Calculated properties

When K₂CdSnCl₆ (R3, rhombohedral) is calculated with r2SCAN meta-GGA, the hole mass (harmonic mean over directions) is 0.949 m_e, the shear modulus (Hill average) is 7.98 GPa, the Young's modulus (Hill average) is 21.88 GPa, the elastic constant C11 is 45.32 GPa and the elastic constant C12 is 28.92 GPa. When Rb₂Sb₂OSe₃ (P1, triclinic) is calculated with r2SCAN meta-GGA (remark: doubtful), the hole mass (harmonic mean over directions) is 4.130 m_e. When perfluoronaphthalene (C₁₀F₈) (P = 1 GPa) is calculated with r2SCAN+D3(BJ) (remark: doubtful), the hole mass (harmonic mean over directions) is 7.272 m_e. We ran r2SCAN+rVV10 on Pb₄MgS₃Se₂ (I4mm, tetragonal) and found that its hole mass (harmonic mean over directions) is 0.278 m_e.